First-principles data

| Crystal | Symmetry | Functional | Crystallographic density D_x [g/cm³] | Mean nearest-neighbour distance [angstrom] | Lattice constant a [angstrom] | Unit-cell parameter c [angstrom] | Mean bond length between the Co site and its 14 nearest neighbours [angstrom] |
|---|---|---|---|---|---|---|---|
| AlCo2Nb | P4/mmm, #123 | DFT (PBEsol) | 7.929 | 2.497 | 2.767 | 6.504 | 2.710 |